First-principles data

## trigonal Al6N5P (P3m1), neutral N vacancy (VN) (site 2 of 5), 36-atom cell
DFT-PBEsol results
average outward breathing displacement of the defect's nearest neighbours: -0.032 Å
maximum host-atom displacement: 0.134 Å